Within r²SCAN, MoNiRu (Cmcm) is found to have a mean atomic volume of 13.1 Å³/atom.
Within r²SCAN, Sc2CoNiGa4 (Amm2) is found to have a mean atomic volume of 15.3 Å³/atom.
Within r²SCAN, MgTa2Pt9 (P4/mmm) is found to have a stiffness matrix element C11 of 374 GPa, a stiffness matrix element C12 of 186 GPa, a stiffness matrix element C13 of 187 GPa, a stiffness matrix element C33 of 355 GPa, a stiffness matrix element C44 of 132 GPa and a stiffness matrix element C66 of 136 GPa.
AgMg2InS4 (Cm) was studied in r2SCAN shifted to the HSE06 gap, where its calculated offset of the absorption onset above the band gap equals 0.23 eV, its energy at which direct absorption first reaches 10 per micrometre equals 3.99 eV, its direct contribution to the absorption coefficient at 589 nm equals 1.3 per μm and its ideal solar cell efficiency for a 0.5 μm thick absorber with direct absorption only equals 21.8 %.
Within r²SCAN, Zr2Pd2CuAgIn2 (P-4m2) is found to have a mean atomic volume of 17.8 Å³/atom.
Within r2SCAN+rVV10 shifted to the HSE06 gap, Cs2SrH4 (I4/mmm) is found to have a refractive index n (λ → ∞) of 1.70, an electronic dielectric constant of 2.90, a n at 589 nm of 1.76, a long-wavelength refractive-index anisotropy of 0.003, an optical birefringence at 589 nm of 0.002 and an Abbe number of 18.
TiTaIr2 (P4/mmm) was studied in r²SCAN, where its bulk modulus B0 equals 274 GPa.
Within r²SCAN, W5Mn (Cmmm) is found to have an ε1 at 633 nm of -4.2 and an imaginary permittivity ε″ at 633 nm of 27.
ordered Rb2Te0.5Se0.5 (P4/mmm) was studied in r2SCAN+rVV10, where its ΔE(VB1–VB2) equals 0.00 eV.
Within r²SCAN, RhInSn3 (C2/m) is found to have a ρλ along the worst axis of 22.5 ×10⁻¹⁶ Ω m².
Within r²SCAN, CaScAlSiO6 (P21/c) is found to have an electron effective mass along a of 2.4 m_e, an electron effective mass along the b axis of 7.3 m_e and a conduction-band effective mass normal to the (001) plane of 8.3 m_e.
Within r2SCAN+rVV10, GaPSe4 (C2221) is found to have an electron density-of-states effective mass of 1.1 m_e, a Nc at room temperature of 2.9e+19 cm^-3, an energy offset of the second conduction band from the first of 0.14 eV, a valence-band hole effective mass of 0.64 m_e, a valence band DOS mass of 0.60 m_e and an effective density of states in the valence band at room temperature of 1.2e+19 cm^-3.